{"compound": "YCuAs2", "space_group": "P4/nmm", "system": "element: As", "method": "r²SCAN, with a core hole", "site-averaged arsenic 3d5/2 XPS binding energy calculated with a core hole [eV]": 40.36, "site-to-site spread in As 3d5/2 binding energy (max − min) [eV]": 0.35}